Computed values

r²SCAN+U run on AgCuF5 [P-1] finished: electric field gradient V_zz at Ag = -21.3 ×10²¹ V/m², η_Q(Ag) = 0.13, electric field gradient V_zz at Cu = 21.1 ×10²¹ V/m², η_Q(Cu) = 0.90, magnitude of the Cu quadrupole coupling constant = 112 MHz, frequency of the uppermost Cu NQR line = 63.1 MHz
r²SCAN+rVV10 run on AsFrHg [P6_3/mmc] finished: Drude plasma frequency = 0.57 eV, rms band velocity at the Fermi level = 3.41 ×10⁵ m/s, ρ_0 × λ = 633 ×10⁻¹⁶ Ω m², smallest intraband plasma frequency = 0.07 eV, maximum plasma energy ħω_p = 0.69 eV, resistivity–mean free path product along the best axis = 429 ×10⁻¹⁶ Ω m²
r2SCAN run on Cu2Pd8Sc [C2/m] finished: imaginary part of the interband dielectric function at 0.5 eV = 67, imaginary part of the interband dielectric function at 0.75 eV = 55, imaginary part of the interband dielectric function at 1 eV = 44, imaginary part of the interband dielectric function at 1.25 eV = 42, imaginary part of the interband dielectric function at 1.5 eV = 35, imaginary part of the interband dielectric function at 2 eV = 24
r²SCAN+rVV10 run on RbNbCl6 [C2/c] finished: bandgap pressure coefficient α_P = -39.4 meV/GPa, computed band gap volume deformation potential = 0.65 eV, computed slope of the minimum direct gap vs. ln(V/V_0) = 0.48 eV, bulk modulus B = 16.4 GPa